Calculated properties

InGaZnO4 (amorphous, low density, 5.24 g/cm³), O atom (bonded to 2 In and 2 Ga at 1.86 to 2.42 Å), melt-quench model no. 2, without defects | r2SCAN with semicore states (remark: such values missed their lab check; a learned potential made the glass; the sign means little, as η is near 1) | quadrupole coupling C_Q of ¹⁷O -2.66 MHz
monoclinic hafnium oxide, P substitutional on O, 3-coordinate O site, mean O–Hf bond length 2.08 Å, spin-only moments 1 μB (charge 0) and 0 μB (charge -1) | HSE06 (remark: one charge is never the lowest (negative U)) | mass-weighted displacement ΔQ between the charge states (0/-1) 2.21 amu^½ Å | largest displacement of an atom between the charge states (0/-1) 0.15 Å
β-silicon nitride, B–P complex (B_Si–P_Si), charge +1, spin 1/2, about C1 symmetry, nucleus: Si with 4 N at 1.72 to 1.82 Å, 1.82 Å from the atom with the most spin | HSE06 | net spin on the atom (in its Voronoi cell) -0.001 electrons | net s spin on the atom (in its PAW sphere) -0.003 electrons | net p spin on the atom (in its PAW sphere) -0.007 electrons | net d spin on the atom (in its PAW sphere) 0.004 electrons
CoSi2 in Fm-3m, fluorite-type structure, under a constant hydrostatic pressure of 4 GPa, in tension along [111], other stresses relaxed, stress and strain counted from the hydrostatic state | r²SCAN (remark: the structure may change to another form before the highest stress; past the first instability in r2SCAN) | transverse strain (along [1-10], at 25% tensile strain) -5.7 % | transverse strain (along [1-10], at 27.5% tensile strain) -6.1 % | transverse strain (along [1-10], at 30% tensile strain) -6.5 % | transverse strain (along [1-10], at 32.5% tensile strain) -7.0 % | transverse strain (along [1-10], at 35% tensile strain) -7.6 % | transverse strain (along [1-10], at 37.5% tensile strain) -8.5 %